Calculations on a complex of C incorporated on the N sublattice and Li incorporated on the Al sublattice in AlN (aluminum nitride) (-2 charge state, S = 1/2, near-C3v symmetry) with r²SCAN on HSE06 geometries yield a net spin on all the Al atoms of 0.06 electrons, a net spin on all the C atoms of 0.69 electrons, a net spin on all the Li atoms of 0.07 electrons and a net spin on all the N atoms of 0.17 electrons.
Calculations on Sc incorporated on the Al sublattice in α-alumina (q = -1, S = 1/2, approximately C1 symmetry) with PBEsol on HSE06 geometries yield a net spin on all the Al atoms of 0.16 electrons, a net spin on all the O atoms of 0.35 electrons and a net spin on all the Sc atoms of 0.49 electrons.